Compound & Space group & System & experimental value & Functional & Remark & Result \\
\hline
In2Ga3As5 & Cm & (010) surface, 6.2 Å film & Ga0.6In0.4As (alloy, F-43m): band gap = 0.9 eV (polycrystal, direct, n-type, extrapolated to 0 K, optical absorption) & HSE06 hybrid DFT & - & theoretical minimum vertical band gap 1.346 eV \\
AsBrCaCd (11-20) surface & P-6m2 & 9.6 Å thick & - & DFT (PBEsol) & - & E_vac − E_CBM 3.04 eV \\
Mn3Sn (0001) surface & P63/mmc & 6.5 Å thick & - & r2SCAN meta-GGA & - & magnetic moment 2.82 μ_B/atom \\
V2CN & P4/mmm & (110) surface, 6.2 Å film & - & DFT (PBEsol) & - & vacuum work function 4.08 eV \\
CdAlInTe4 & I-4 & - & - & HSE06@PBE & - & theoretical largest E_g near the Fermi energy 2.036 eV; theoretical gap between the highest occupied and lowest unoccupied levels 2.036 eV \\
GePt2 & P31m & neutral vacant Ge site (VGe) (site 1 of 2), 27-atom supercell & - & AM05 & - & near-Fermi-level density of states (DOS, window half-width ≈ 0.4 eV) 0.406 states/eV per atom \\
CuIn2PS2 (100) surface & I-4m2 & 4.0 Å thick & - & HSE06 hybrid DFT & - & theoretical minimum vertical band gap 1.889 eV \\
NiAs-type IrSn (10-10) surface & - & 10.4 Å thick & - & DFT (PBE) & - & vacuum work function 4.38 eV \\
Si7Sn & P3m1 & Si-site In (InSi) (site 1 of 7), substitution level 1/28 & - & WC & doubtful: it includes the strain energy of another functional's geometry & substitutional energy 0.92 eV \\
ZrCo2 & Fd-3m & Ir substituting for Co, 1 in 16 & - & DFT (PBEsol) & - & near-Fermi-level density of states (DOS, window half-width ≈ 0.4 eV) 1.226 states/eV per atom; net magnetic moment of the simulation cell (spin only) 0.086 μ_B; largest local magnetic moment (spin contribution) 0.008 μ_B \\
Si3Sn & P1 & Si-site Al (AlSi) (site 9 of 9), substitution level 1/18 & - & r2SCAN meta-GGA & - & near-Fermi-level density of states (DOS, window half-width ≈ 0.4 eV) 0.118 states/eV per atom \\
tetragonal zirconium(IV) oxide & - & Zr-site Hf (HfZr), substitution level 1/8 & - & r2SCAN meta-GGA & - & unit-cell parameter a 3.598 Å; c lattice constant 5.219 Å; change in average atomic volume -0.413 % \\
ZnSeO4 (zinc selenate) & P2/c & (001) facet, 4.8 Å thick & - & WC & doubtful: the cells may differ in a second way, such as a distortion that only some of them made, so their differences needn't come from the stated change & E_vac − E_CBM 5.37 eV \\
CoFe7 & Im-3m & - & - & revPBE & - & near-Fermi-level density of states (DOS, window half-width ≈ 0.4 eV) 0.791 states/eV per atom; spin polarization ratio near the Fermi energy 22.75 %; largest local magnetic moment (spin contribution) 2.416 μ_B \\
MnNiP & P-62m & Ni-site Cu (CuNi), Cu doping level: 16.7% & - & DFT (PBEsol) & - & unit-cell parameter a 5.821 Å; c lattice constant 3.373 Å; ⟨d_NN⟩ (dopant site, 4-fold coordination) 2.276 Å; change in average atomic volume 0.447 % \\
Ge3Pt2 & Pnma & - & - & PET-OMat-S (machine-learned potential) & - & volume per atom 18.2 A^3/atom \\
In3P2Sb & P3m1 & S substituting for Sb, 1 in 4 & - & DFT-LDA & doubtful: it includes the strain energy of another functional's geometry & substitutional energy -0.85 eV \\
C2Mo2P3W3 & P3m1 & Mo-site Ta (TaMo) (site 2 of 2), Ta doping level: 16.7% & - & SCAN & - & near-Fermi-level density of states (DOS, window half-width ≈ 0.4 eV) 0.328 states/eV per atom \\
ZrGa2-type Al2Ti (010) surface & - & 6.0 Å thick & - & RPBE & - & vacuum work function 3.90 eV \\
EuZn3 & Fm-3m & (110) surface, 4.7 Å film & - & DFT (PBEsol) & - & γ_surf 0.81 J m-2 \\
PdSb2 (palladium diantimonide) & C2/c & (001) facet, 15.0 Å thick & - & DFT (PBEsol) & - & vacuum work function 4.55 eV \\
BFeNi (010) surface & Ima2 & 5.0 Å thick & - & DFT (PBEsol) & - & magnetic moment 0.85 μ_B/atom \\
SnO & Pmn21 & sheet, 4 layers & bulk SnO (P4/nmm): smallest direct gap = 2.5 eV & HSE06 hybrid DFT & - & theoretical minimum vertical band gap 2.773 eV \\
W2S3Se & Pm & sheet, 1 layer & - & rev-vdW-DF2 & doubtful: it includes the strain energy of another functional's geometry & formation enthalpy -0.84 eV atom⁻¹ \\
Cu2SnS3 & Cc & (010) surface, 5.7 Å film & - & HSE06 hybrid DFT & - & theoretical band-gap energy 0.77 eV \\
pyrite-type germanium(IV) oxide (001) surface & - & 7.1 Å thick & bulk GeO2 (rutile, P42/mnm): optical gap = 5.35 eV (direct-allowed transition) & HSE06@PBE & - & theoretical band-gap energy 3.08 eV \\
LiAg2 & P-3m1 & (0001) surface, 13.7 Å film & - & PET-OMat-S (machine-learned potential) & - & γ_surf 0.53 J m-2 \\
GeN8Si5 & Pm & neutral Si self-interstitial (Si_i), 28-atom supercell & - & DFT (PBE) & - & theoretical largest E_g near the Fermi energy 1.624 eV; theoretical gap between the highest occupied and lowest unoccupied levels 1.624 eV \\
SnSi5C6 & Cm & - & - & r2SCAN meta-GGA & - & unit-cell parameter a 16.45 Å; lattice constant b 3.159 Å; c lattice constant 5.485 Å; crystal density 4.091 g/cm³; nearest-neighbor distance averaged over all atoms 1.895 Å; lattice angle β of the conventional cell 109.4 degrees \\
Ba2BiNbO6 & I4/m & - & - & optB88-vdW & - & hole effective mass (harmonic mean over directions) 0.416 m_0 \\
Janus SSeSn & - & freestanding sheet, N = 5 layers & - & r2SCAN+D3(BJ) & - & cleavage energy 0.32 J m-2 \\
Al3Ga5Te2Se2S4 & P1 & - & - & r2SCAN meta-GGA & doubtful: it includes the strain energy of another functional's geometry & ΔE_mix vs. Pm Al4TeSeS2 and Pm Ga4TeSeS2 -24.36 meV atom⁻¹ \\